DFT results

Task: estimate the r2SCAN+SOC result for a neutral Al-on-La antisite (site 1 of 4) in La9AlSn2 (space group P4/mmm) (24-atom cell, from the pure elements) (remark: doubtful: it includes the strain energy of another functional's geometry).
Answer: formation energy E_f -0.43 eV